First-principles data

We ran r2SCAN on FePtGe2 (P2_1, no. 4) ((001) biaxial strain, ε∥ = +2.4%, ε⊥ = 0) and found that its net magnetic moment is 0.0 μB/atom.
When hcp nickel is calculated with r2SCAN, the net magnetic moment is 0.7 μB/atom. In experiments on Ni (Fm-3m), the saturation moment per atom is 0.604 μB (extrapolated to 0 K).